DFT results

Mn2CuGa in P4/mmm; WC; average DOS within approximately ±0.2 eV of the Fermi level 0.854 states/eV per atom; mean magnitude of the group velocity on the Fermi surface 2.858 10⁵ m/s; DOS spin polarization near E_F -26.60 %; maximum local spin moment 2.661 μB
CaMgPH in R-3m; MS-B86bl; electron band mass 0.49 mₑ
Y4ZnPdAu2Al8 in Cm, +1.5% uniaxial strain along [001]; PBEsol; average DOS within approximately ±0.4 eV of the Fermi level 0.376 states/eV per atom; E_strain 1.955 meV per atom; tension-positive uniaxial stress 2.196 GPa
Hf4IrRhCo2 in Amm2; MACE-MPA-0 (machine-learned potential); enthalpy of formation -0.64 eV atom⁻¹
Pd2CuAl in P4/mmm, on the lattice of Pd2CuIn; r2SCAN; calculated band gap 0.00 eV
TaNi7 in Fm-3m; LDA; average DOS within approximately ±0.2 eV of the Fermi level 1.374 states/eV per atom
PbMg2SeTe2 in P3m1; PBEsol; mean atomic volume 34.2 Å^3/atom
Cs3RbO8 in C2; r2SCAN; average DOS within approximately ±0.4 eV of the Fermi level 1.345 states/eV per atom
MnSe in P6_3/mmc, spins up-down-up-down; PBEsol; net spin moment 0.00 μ_B/atom
Au7Al3 in C2/m; MACE-MPA-0 (machine-learned potential); lowest optical phonon frequency at Γ (imaginary shown as negative) 32.59 cm^-1
Co2Cu5Ni5 in C2/m, on the lattice of Co2Pt5Ni5; optPBE-vdW; calculated band gap 0.00 eV
LaFI2 in R3m; SCAN+rVV10; calculated band gap 3.03 eV